Computed values

1. W2Mo2GeSi7 (space group Pm): r²SCAN (remark: doubtful: it includes the strain energy of another functional's geometry) heat of formation -0.33 eV per atom
2. In2Sc5N7 (space group #12): PBE (remark: doubtful: it includes the strain energy of another functional's geometry) heat of formation -1.23 eV per atom
3. AlBiSc2O6 (space group #146): MACE-MPA-0 (machine-learned potential) heat of formation -2.90 eV per atom
4. CsBC7 (space group #38): PBEsol heat of formation -0.13 eV per atom
5. β-TeVO4: PBE+U heat of formation -2.00 eV per atom
6. CdZnS2 (space group P3m1): SevenNet-0 (machine-learned potential) heat of formation -0.70 eV per atom
7. AgLi2 (space group #160): rev-vdW-DF2 heat of formation -0.08 eV per atom
8. AlGaO3 (space group #167): SevenNet-l3i5 (machine-learned potential) heat of formation -2.33 eV per atom